Task: estimate the SevenNet-l3i5 (machine-learned potential) result for a neutral vacant Pt site in orthorhombic HfPtSc [Pnma, No. 62] (24-atom supercell, referenced to the pure elements).
Answer: formation energy E_f 3.81 eV

Q: What does optB88-vdW give for ScAsTe [P4/nmm]?
A: The DOS near E_F (about ±0.4 eV) is 0.320 states/eV per atom.

Task: estimate the DFT (PBEsol) result for a neutral vacant Ca site (14-fold site) in tetragonal Ca₂GeIr₂Si [P4mm, No. 99] (24-atom supercell, referenced to the pure elements).
Answer: formation energy E_f 2.22 eV

Q: What does BLYP give for the orthorhombic CPZr₃ (100) surface [Cmcm, No. 63] (5.2-Å-thick slab)?
A: The work function Φ is 2.71 eV.